DFT results

Within r2SCAN, CuSnAsTe (R3m) is found to have a formation energy of -0.14 eV/atom.
Mo$_{2}$SnS$_{6}$ (P$\bar{3}$m1) was studied in LAK (remark: doubtful: it includes the strain energy of another functional's geometry), where its formation energy equals -0.52 eV/atom.
BaSnZr$_{2}$O$_{6}$ (Imm2) was studied in SevenNet-l3i5+D3(BJ) (machine-learned potential), where its formation energy equals -2.88 eV/atom.
Within LDA, YAuGe (P6$_{3}$mc) is found to have a formation energy of -0.96 eV/atom.
HfGe (Fm$\bar{3}$m) was studied in r2SCAN+SOC, where its formation energy equals -0.69 eV/atom.
Within HSE06, Al5AsSb4 (Cm) is found to have a formation energy of -0.34 eV/atom.
Within PET-OMat-S (machine-learned potential), Ta$_{2}$VCo$_{2}$Ni (C2/m) is found to have a formation energy of -0.26 eV/atom.
La2Au2Zn4InGa (C222) was studied in SG4, where its formation energy equals -0.47 eV/atom.
rhenium triboride (R$\bar{3}$m) was studied in RPA@r2SCAN, where its formation energy equals -0.07 eV/atom.
Mn2InB2 (Cmmm) was studied in r2SCAN, where its formation energy equals -0.03 eV/atom.
MgSc2Hf (P4/mmm) was studied in r2SCAN, where its formation energy equals -0.03 eV/atom.
Within MACE-MPA-0 (machine-learned potential), Mg$_{2}$WRh$_{3}$ (P4/mmm) is found to have a formation energy of -0.38 eV/atom.